Simulation summary

[r2SCAN+rVV10 on r2SCAN geometries] initially clean asymmetric-dimer Si(100)-p(2×2) with HBr added to a coverage of 5.1 × 10¹⁴ cm⁻², recoil ejection of SiH2 from the surface, COM kick to SiH2 along the outward normal, 2 Si-Si bonds to slab, group's Si at depth 2.05 Å from topmost atom, A_cell = 1.18 nm², T = 0 K (remark: the same calculation in r2SCAN missed its lab check on differences between elements' cohesive energies): unrelaxed removal energy of neutral SiH2 (all atoms fixed) = 5.39 eV
[RPBE on r2SCAN geometries] surface obtained by adding 1.1 Cl atoms per nm² to bare Al(110), recoil ejection of Cl from the surface, chlorine at the very top of the slab, attached through 1 Cl–Al bond, recoiling perpendicularly outward, 0 K, 0.90 nm² cell (remark: the same calculation in r2SCAN missed its lab check on differences between elements' cohesive energies): energy to remove a neutral Cl atom to infinity without relaxation = 3.54 eV
[r2SCAN] surface of amorphous InGaZnO4, initially bare, where 7.7 O per nm² are each replaced by 2 F, recoil ejection of ZnF from the surface, kick along the outward normal to the group ZnF as a whole with ligands that it shared with its neighbours, which has 1 Zn-O, 3 Zn-F and 1 F-Ga bonds to the surface and whose Zn lies 1.01 Å below the highest atom, 1.16 nm² cell at 0 K (remark: not checked against measurements; a learned potential made the glass): unrelaxed removal energy of neutral ZnF (all atoms fixed) = 8.88 eV
[r2SCAN+rVV10 on r2SCAN geometries] amorphous HfO2 initially with 6.7 OH per nm², after 3.3 per nm² of the OH were replaced with F, recoil ejection of F from the surface, F atom 1.93 Å below the topmost atom, with 2 F-Hf bonds to the surface, recoil along the outward surface normal, 1.19 nm² cell, 0 K (remark: not checked against measurements; a learned potential made the glass): energy to remove a neutral F atom to infinity without relaxation = 7.70 eV